r2SCAN gives FePtV in Cmcm a bare plasma frequency ω_pl of 3.50 eV, a root-mean-square Fermi velocity of 3.27 ×10⁵ m/s, a ρλ of 13.9 ×10⁻¹⁶ Ω m², a lowest Drude plasma frequency of 1.51 eV, a highest plasma frequency ω_p in any direction of 4.66 eV and a product of resistivity and electron mean free path along the most favourable axis of 7.83 ×10⁻¹⁶ Ω m². HSE06 gives alpha-O8RbW2Y a calculated direct gap E_g^dir of 5.15 eV, a calculated energy gap including spin-orbit interaction of 5.12 eV and a calculated lowest direct bandgap including spin-orbit interaction of 5.12 eV.